Calculated properties

With rSCAN, we obtain for Sr2AlSbO6 in Fm-3m (at 5 GPa) a calculated smallest direct gap of 2.809 eV.
Calculations on LiInS2 (lithium thioindate) in P3m1 with PET-MAD-S 1.6 (machine-learned potential) yield a lowest ω_opt(Γ) (< 0 if imaginary) of 62.79 cm⁻¹.